Crystal  Symmetry  Case  Theory  Remark  E_f [eV]
MnCr₂S₄  P1̄, triclinic  neutral Va_S center (4-fold site), 28-atom cell, chemical potentials of the pure elements  MACE-MPA-0 (machine-learned potential)  doubtful  2.4
Pd₉Cu₂Zn  P4/mmm, tetragonal  neutral Va_Pd center (site 1 of 4), 48-atom cell, chemical potentials of the pure elements  r2SCAN+rVV10  -  1.2
Sc₂HfZr₄Ti  P4/mmm, tetragonal  neutral Oᵢ center, 32-atom cell, chemical potentials of the pure elements  PBEsol  -  -5.9
TiTaGe  P31m  neutral Ge vacancy (9-fold site), 27-atom cell, from the pure elements  r2SCAN  -  3.0
MoCrC  P3m1  neutral Cr vacancy, 27-atom cell, from the pure elements  LDA  doubtful: it includes the strain energy of another functional's geometry  3.1
Ge₃Sb₂Se₂Te₄  Cm, monoclinic  neutral Va_Ge center (site 1 of 3), 33-atom cell, chemical potentials of the pure elements  optB88-vdW  doubtful: it includes the strain energy of another functional's geometry  0.5
HfTaS₂Te₂  P3m1, trigonal  neutral Taᵢ center, 24-atom cell, chemical potentials of the pure elements  MACE-MPA-0 (machine-learned potential)  doubtful: it includes the strain energy of another functional's geometry  0.4
tetragonal PdO  P42/mmc  neutral Pd vacancy, 32-atom cell, O-rich  PBEsol  -  -0.1